Calculated properties

AM05 gives tetragonal Cs4FrHBr4 (space group I4/m, no. 87) (remark: doubtful: it includes the strain energy of another functional's geometry) an E_mix (ref. Fr5HBr4 and Cs5HBr4, both I4/m) of 0.411 meV atom⁻¹.